Compound  Symmetry  Functional  Remark  Result
tetragonal VMoN2  #123  MACE-MPA-0 (machine-learned potential)  -  mean atomic volume 9 Å3/atom
trigonal Se  P3121  PET-MAD-S 1.6 (machine-learned potential)  doubtful: it includes the strain energy of another functional's geometry  relative energy E_rel (reference: C2/m structure) -235.8 meV/atom